Simulation summary

NO on the bare NiAl(110) surface, coverage 1.08 × 10¹⁴ cm⁻², molecular state / r2SCAN+rVV10 / Bader charge on the adsorbate (net, positive for electron loss) -1.92 e / adsorbate-induced work function change 0.09 eV / unsigned net spin moment of the adsorbate by Hirshfeld population analysis 0.00 μB
atomic Si adsorbed on Si-terminated PtSi(011) (axes b < a < c) / rev-vdW-DF2 / Bader charge on the adsorbate (net) 0.37 e / work function change upon adsorption at one adsorbate per 1.58 nm² -0.11 eV / top harmonic vibrational frequency of the adsorbed species 273 cm⁻¹
HCOOH adsorbed on the (0001) face of ruthenium with an existing adlayer of 1.3 EtCp/nm², simulation cell of 1.59 nm² in the surface plane / rev-vdW-DF2 / Bader charge on the adsorbate (net) -0.12 e / change in work function due to adsorption -0.27 eV / top harmonic vibrational frequency of the adsorbed species 2978 cm⁻¹
NH3 on a-Si3N4 with 4.3 NH2 and 4.3 NH per nm², coverage 0.86 × 10¹⁴ cm⁻², molecular state / r2SCAN+rVV10 (remark: one small patch, and a learned potential made the glass; the surface is metastable, as it has a lower form) / Bader charge on the adsorbate (net, positive for electron loss) 0.00 e / vacuum level shift ΔE_vac due to adsorption -0.35 eV
acetic acid adsorbed on bare hexagonal La2O3(0001), coverage 0.83 per nm², intact / r2SCAN+rVV10 (remark: at best metastable, as a reacted form is lower in r2SCAN+rVV10) / Bader charge on the adsorbate (net, positive for electron loss) -0.25 e / vacuum level shift ΔE_vac due to adsorption 0.08 eV
CH3OH adsorbed on the (111) face of iridium with an existing adlayer of 1.9 EtCp/nm², simulation cell of 1.61 nm² in the surface plane / rev-vdW-DF2 / Bader charge on the adsorbate (net) -0.07 e / change in work function due to adsorption 0.13 eV / top harmonic vibrational frequency of the adsorbed species 3318 cm⁻¹
CH2NH2 adsorbed on Mo(321) / rev-vdW-DF2 / Bader charge on the adsorbate (net) -0.33 e / work function change upon adsorption at one adsorbate per 1.11 nm² -0.74 eV / top harmonic vibrational frequency of the adsorbed species 3456 cm⁻¹
bis(N,N'-diisopropylacetamidinato)nickel adsorbed on bare NiSi(010), in the setting Pnma, whose b is the shortest axis, coverage 0.44 per nm², intact / r2SCAN+rVV10 (remark: partly dissociated, with a bond stretched by over 18%; the thin slab distorts; the surface is metastable, as it has a lower form) / Bader charge on the adsorbate (net, positive for electron loss) -0.82 e / adsorbate-induced work function change -1.36 eV / unsigned net spin moment of the adsorbate by Hirshfeld population analysis 1.19 μB
atomic Si adsorbed on Al-terminated θ-CuAl2(001) / rev-vdW-DF2 / Bader charge on the adsorbate (net) -1.31 e / work function change upon adsorption at one adsorbate per 1.46 nm² 0.15 eV / top harmonic vibrational frequency of the adsorbed species 253 cm⁻¹
acetylacetone (enol) adsorbed on fluorinated α-Al2O3(0001), with 15.3 bridging F per nm², coverage 0.73 × 10¹⁴ cm⁻², molecular state / r2SCAN+rVV10 / Bader charge on the adsorbate (net, positive for electron loss) 0.03 e / vacuum level shift ΔE_vac due to adsorption -0.18 eV
hexafluorobutadiene adsorbed on bare InP(110), coverage 0.68 per nm², intact / r2SCAN+rVV10 / Bader charge on the adsorbate (net, positive for electron loss) -1.15 e / vacuum level shift ΔE_vac due to adsorption 0.42 eV
SiH2(NEt2)2 adsorbed on amorphous SiO2 with 4.1 Si-CH3 per nm², coverage 0.69 × 10¹⁴ cm⁻², molecular state / r2SCAN+rVV10 (remark: one small patch, and a learned potential made the glass) / Bader charge on the adsorbate (net, positive for electron loss) 0.01 e / vacuum level shift ΔE_vac due to adsorption 0.23 eV